Calculated properties

| formula | system | functional | remark | effective activation energy E_a,eff (largest rise from any state to any subsequent state, desorption included) [eV] |
|---|---|---|---|---|
| bare In0.5Ga0.5As(110) | etch step *AsH2 + *AsH → *As + AsH3(g) (AsH3 forming from AsH2 and a neighbouring AsH; once the site has reacted with 3 HBr), 1.46 nm² cell | HSE06-D3(BJ)//r2SCAN+rVV10 | not checked against measurements; a better way to the gas may need less; a higher saddle may lie on the way; the alloy is an ordered stand-in; the initial surface may have a lower form | 2.20 |